DFT results

The reaction Cl* + H* → HCl(g) (recombinative desorption) at the two atoms of one dimer (Si-Cl and Si-H) on otherwise bare Si(001)-(2×1) (periodic surface cell, 2.36 nm²) was studied in RPBE//r2SCAN+rVV10 (remark: not checked against measurements), where its reaction energy (to the separated products) equals 2.31 eV. Within rev-vdW-DF2, CH2NH2* → CHNH2* + H* on Ir(111) (remark: not checked against measurements) is found to have a reaction energy (each species adsorbed separately) of -0.14 eV. TiF3* → TiF2* + F* on N/Ti-terminated TiN(100) was studied in rev-vdW-DF2 (remark: this method puts whole depositions too far uphill), where its reaction energy (each species adsorbed separately) equals 0.53 eV. Within rev-vdW-DF2, Rh(CH2CHCH2)2(CH2CHCH)* → Rh(CH2CHCH2)2* + CH2CHCH* over the Si-terminated (011) facet of RhSi (MnP-type structure, b < a < c) (remark: this method puts whole depositions too far uphill) is found to have a reaction energy (each species adsorbed separately) of -0.74 eV. Within RPBE//rev-vdW-DF2, the W(CH3)F5 + H → WF5 + CH4 reaction with all species adsorbed on W(110) (remark: this method puts whole depositions too far uphill) is found to have a reaction energy (each species adsorbed separately) of -1.21 eV. The reaction O-H* + Hf(NEtMe)4 → O-Hf(NEtMe)3* + HNEtMe (Hf(NEtMe)4 = tetrakis(ethylmethylamido)hafnium) at a full inhibitor layer of aniline (bound by aniline + OH* → C6H6N* + H2O; 4.2 per nm²) on amorphous HfO2 with 6.7×10¹⁴ OH/cm² (simulation cell cross-section 1.19 nm²) was studied in ωB97M-V//r2SCAN+rVV10 (remark: not checked against measurements; a surface atom is drawn up, over an unknown barrier; one patch of a glass that a learned potential made), where its reaction energy (from the separated reactants to the adsorbed products) equals -0.24 eV and its reaction energy (from the separated reactants to the separated products) equals 0.45 eV. Within r2SCAN+rVV10//rev-vdW-DF2, the reaction SiClCH3* → CH3* + SiCl* on Si-terminated TiSi(210) (axes b < c < a) (remark: not checked against measurements) is found to have a reaction energy (each species adsorbed separately) of 0.81 eV. Within r2SCAN+rVV10//rev-vdW-DF2, SiF2N(CH3)2(a) → N(CH3)2(a) + SiF2(a) on the Si-terminated (111) surface of TiSi2 with the C54 structure (remark: not checked against measurements) is found to have a reaction energy (each species adsorbed separately) of 0.58 eV. the RhCl(CO)2 + Zn → Rh(CO)2 + ZnCl reaction with all species adsorbed on Rh(111) was studied in RPBE//rev-vdW-DF2 (remark: this method puts whole depositions too far uphill), where its reaction energy (each species adsorbed separately) equals -0.38 eV. The reaction O-AlMe(OiPr)* → O-AlHMe* + Me2C=O (β-hydride elimination; following O-H* + AlMe2(OiPr) → O-AlMe(OiPr)* + CH4; the grafted Al is bonded to one O and one OH of the surface) on α-cristobalite SiO2(101) with 4.9 single silanols per nm² (1.63 nm² cell) was studied in RPBE//r2SCAN+rVV10 (remark: not checked against measurements), where its reaction energy (to the separated products) equals 1.79 eV, its reaction energy (to the separated products, at the best site found) equals 1.65 eV, its reaction energy (to the adsorbed products, before desorption) equals 1.54 eV and its desorption energy of the gaseous product equals 0.25 eV. The reaction CH3* + H* → CH4(g) (recombinative desorption) at two neighbouring atoms of a step's edge (Ge-CH3 and Ge-H) on otherwise H-covered Si(001)-2×1 with unrebonded SB steps (4.73 nm² cell) was studied in rev-vdW-DF2//r2SCAN+rVV10 (remark: not checked against measurements; a state with two lone dangling bonds may have a lower, spin-polarized form; its electronic state is in doubt), where its reaction energy (to the separated products) equals 1.20 eV, its reaction energy (to the adsorbed products, before desorption) equals 1.06 eV and its desorption energy of the gaseous product equals 0.14 eV. Within rev-vdW-DF2, AlH2F_ads → AlH2_ads + F_ads on aluminum-terminated Al3Ti(110) (remark: this method puts whole depositions too far uphill) is found to have a reaction energy (each species adsorbed separately) of 0.42 eV. CH2C(CH)CH2* dissociation to CH2CCH2* + CH* on Si-terminated WSi2(112) (tetragonal phase) was studied in rev-vdW-DF2 (remark: not checked against measurements; the surface itself rearranges), where its reaction energy (each species adsorbed separately) equals 0.17 eV. CH3C(CH)OH* → CH3C(C)OH* + H* on Cu(111) was studied in rev-vdW-DF2 (remark: not checked against measurements), where its reaction energy (each species adsorbed separately) equals 0.24 eV. Within rev-vdW-DF2, breakdown of CNC already adsorbed on nickel (111) into CN* and adsorbed C (remark: not checked against measurements) is found to have a reaction energy (each species adsorbed separately) of -0.41 eV. Within HSE06-D3(BJ)//r2SCAN+rVV10, the reaction [C4H10O3P]* + Ru(tmm)(CO)3 → [C4H10O3P]Ru(tmm)(CO)2* + CO (Ru(tmm)(CO)3 = tricarbonyl(trimethylenemethane)ruthenium) at a full inhibitor layer of butylphosphonic acid (bound by BuPO3H2 + OH* → PC4H10O3* + H2O; 1.4 per nm²) on amorphous WO3 with 4.1 × 10¹⁴ OH/cm² (model of W native oxide) (simulation cell cross-section 1.46 nm²) (remark: not checked against measurements; a structure isn't fully relaxed; its electronic state is in doubt; may be too low, as electrons probably enter the slab's coarsely sampled conduction band; one patch of a glass that a learned potential made) is found to have a reaction energy (from the separated reactants to the separated products) of 1.30 eV.